First-principles data

Formula & Symmetry & Theory & net magnetization [μB per atom] \\
\hline
cesium hexafluoroiridate(IV) & Fm-3m & vdW-DF-C09 & 0.11 \\
gadolinium nickel phosphide GdNi$_{2}$P$_{2}$ & I4/mmm & PBEsol+SOC & 1.37 \\